Computed values

rev-vdW-DF2 run on palladium adatom on free-standing single-layer 1T-SnSe2 (remark: the adatom has sunk in, nearly as a split interstitial; not checked against measurements) finished: binding energy of the free neutral atom to the sheet (positive if bound) = 3.76 eV
rev-vdW-DF2 run on B atom at an interstitial site inside a suspended 1T-SnS2 monolayer (remark: depends on the cell's size; a carrier spreads over the cell; not checked against measurements) finished: binding energy of the free neutral atom to the sheet (positive if bound) = 5.57 eV
hybrid DFT (HSE06) run on adsorbed nickel atom on freestanding single-layer WS2 (2H phase) under a biaxial tensile strain of 4% (remark: not checked against measurements) finished: binding energy of the free neutral atom to the sheet (positive if bound) = 1.80 eV
rev-vdW-DF2 run on an adatom of S on free-standing monolayer InSe (remark: not checked against measurements) finished: binding energy of the free neutral atom to the sheet (positive if bound) = 2.06 eV
hybrid DFT (HSE06) run on single Cl atom adsorbed on free-standing puckered GeSe monolayer (remark: not checked against measurements) finished: binding energy of the free neutral atom to the sheet (positive if bound) = 1.96 eV
r2SCAN+rVV10 run on isolated H adatom on an unsupported TiS3 monolayer (remark: depends on the cell's size; a carrier spreads over the cell; the same atoms are lower as another defect; not checked against measurements) finished: binding energy of the free neutral atom to the sheet (positive if bound) = 1.56 eV
r2SCAN+rVV10 run on Ru interstitial within a freestanding 2H-MoS2 monolayer (remark: the same atoms are lower as another defect; not checked against measurements) finished: binding energy of the free neutral atom to the sheet (positive if bound) = 1.85 eV
r2SCAN+rVV10 run on an adatom of Al on free-standing monolayer antimonene (buckled honeycomb) (remark: depends on the cell's size; not checked against measurements) finished: binding energy of the free neutral atom to the sheet (positive if bound) = 2.44 eV